Calculated properties

ordered Mg₀.₂₅Zn₀.₇₅O, slab cut parallel to the (100) plane, roughly 11 angstroms thick by hybrid DFT (HSE06) => electron affinity 2.86 eV